Crystal  Space group  Case  Theory  Remark  Voronoi spin population of the atom [electrons]
monoclinic HfO2  P21/c  S on O's site next to a vacancy of O, charge -1, spin 1/2, on the O site with 3 Hf at a mean 2.08 Å and the O site with 3 Hf at a mean 2.08 Å, about C1 symmetry, nucleus: Hf with 7 O at 2.05 to 2.24 Å, 3.38 Å from the atom with the most spin  r2SCAN on HSE06 geometries  this charge is never the stable one  0.017
4H-SiC  P63mc  As on Si's site next to Cl on C's site, 4H polytype, charge +1, spin 1/2, on the hexagonal site of C and the hexagonal site of Si, about Cs symmetry, nucleus: Si with 4 C at 1.89 to 1.90 Å, 2.65 Å from the atom with the most spin  PBEsol on HSE06 geometries  -  0.046